DFT results

Compound & Symmetry & System & Functional & Remark & Result \\
\hline
monoclinic LuY$_3$O$_6$ & C2, #5 & N substitutional on O, crystallographic site 4c, frac. coords. [0.14, 0.38, 0.26] & r²SCAN with HSE06 band edges & further charges may be stable & emission FWHM at room temperature for electron capture in charge state 0 0.64 eV \\
tetragonal La$_2$ZnGa$_{10}$ (100) surface & I4/mmm, #139 & terminated by La$_2$ZnGa$_{10}$ over La$_2$ZnGa$_{10}$ & r2SCAN & - & perpendicular relaxation of the outermost lanthanum atoms away from the slab's central plane -0.27 angstrom; perpendicular relaxation of the outermost zinc atoms away from the slab's central plane 0.13 angstrom \\
m-zirconium dioxide & - & Y substitutional on Zr neighboring an Y substitutional on Zr & HSE06 & the host may rearrange around Y_Zr–Y_Zr(+1); the host may rearrange around Y_Zr(+1) & E$_b$ (Y$_{Zr}^{0}$ + Y$_{Zr}^{1+}$ ⇌ (Y$_{Zr}$-Y$_{Zr}$)$^{1+}$, isolated defects minus complex) 1.25 eV \\
cubic double perovskite Sr$_2$AlSbO$_6$ (311) surface & - & terminated by half a layer of Sb over SrO$_3$, from the bulk band edges & HSE06 & - & IP 6.15 eV \\
tetragonal AgZn$_2$GaSe$_4$ & I-42m, #121 & Si substitutional on Ga, growth conditions giving the lowest defect formation energy & r²SCAN with HSE06 band edges & - & energy of defect formation with the Fermi level at the gap centre 0.33 eV \\
SnS2 & Fd-3m & Al on Sn's site & r²SCAN with HSE06 band edges & - & (0/1-) level relative to the valence band maximum 0.71 eV; (0/1-) level's depth below the conduction band minimum 1.36 eV \\
orthorhombic K$_2$CdPb (100) surface & Cmcm, #63 & terminated by K over CdPb, from the bulk band edges & r2SCAN & - & electron affinity 1.89 eV \\
orthorhombic magnesium selenate & Cmcm, #63 & H interstitial defect & r²SCAN with HSE06 band edges & - & number of unpaired electrons in the +1 charge state 0.00; number of unpaired electrons in the 0 charge state 1; number of unpaired electrons in the -1 charge state 0.00 \\
orthorhombic silver thiogallate & Pna2$_1$, #33 & - & r²SCAN with HSE06 band edges & - & p-type pinning energy E$_{pin}$(p) − E$_{VBM}$ -0.06 eV; depth of the n-type pinning level below E$_C$ 0.62 eV \\
orthorhombic ordered MgTe$_{0.75}$S$_{0.25}$ (110) surface & Pmn2$_1$, #31 & terminated by MgS over MgTe, from the bulk band edges & HSE06 & - & electron affinity 2.90 eV \\
alpha-quartz silica & - & O interstitial neighboring an As substitutional on Si & PBE0 & the host may rearrange around As_Si–O_i(-3); As_Si–O_i(-3) may not be converged & (1-/3-) level relative to the valence band maximum 7.08 eV \\
rhombohedral PbBi$_2$Po$_4$ & R-3m, #166 & - & r²SCAN+rVV10 & - & theoretical smallest direct gap 0.19 eV; theoretical E$_{gap}$ with SO coupling 0.00 eV \\